Compound  Space group  System  Theory  Remark  Result
tetragonal HgMgS4Zn2  I-4, #82  -  hybrid DFT (HSE06)  -  volume 22.0 Å³/atom
triclinic IrO9P3  P-1, #2  (010) surface plane  DFT (r2SCAN)  may be polar  surface energy 1.03 J/m2
Sc6Sb5Te  C2/m  (131) surface  r²SCAN+rVV10  -  surface energy 0.70 J/m2
cubic Ca3Cr2O12Ti3  Ia-3d, #230  -  r²SCAN+U  -  theoretical least direct gap 3.14 eV
hexagonal Ga12Pt7Sr2  P-6, #174  N(i)  DFT (r2SCAN)  -  binding energy of one added N atom -0.42 eV; volume that one added N atom takes up 11.2 Å³; change of the cell's net moment with one N atom added 0.00 μB
orthorhombic La2Ni2Rh  Immm, #71  -  DFT (r2SCAN)  -  elongation of the equilibrium shape 1.01; flatness of the equilibrium shape 1.116; share of the equilibrium shape on its main form of face 36 %; mean surface energy of the equilibrium shape 1.08 J/m²; formation energy of a 5 nm particle -0.276 eV per atom; sphericity of the equilibrium shape 0.96
MoNi3  Pmmn  neutral Ni vacancy, Ni-rich  DFT (r2SCAN)  -  defect formation energy 1.69 eV
hawleyite (CdS)  -  (110) surface plane  r²SCAN+rVV10  -  surface energy 0.58 J/m2
orthorhombic O4Ti2V  Imma, #74  -  r²SCAN+U  -  shear modulus 90 GPa; Young's modulus 223 GPa
monoclinic Mg2S3Zn  Cc, #9  Cu(Zn)  r²SCAN, against HSE06's band edges  -  defect's donor level, below the conduction-band bottom 3.59 eV; defect's acceptor level, above the valence-band top 1.73 eV; defect's deepest level, from the nearer band edge 1.73 eV
tetragonal CdP4Si2Sr  I-4, #82  -  DFT (r2SCAN)  -  shear modulus 23 GPa; Young's modulus 61 GPa
orthorhombic BiMoO4  Cmcm, #63  (102) surface plane  DFT (r2SCAN)  -  work function 4.73 eV